Computed values

1. aqueous [Sb(OH)(H2O)4]²⁺, distorted square pyramidal, singlet: ωB97M-V/SMD//B3LYP-D4 with no outer waters intrinsic atomic orbital charge on Sb 1.75 e, intrinsic atomic orbital charge on the hydroxide ligand -0.48 e, mean intrinsic atomic orbital charge per water ligand 0.18 e, intrinsic atomic orbital charge on the most positive H 0.445 e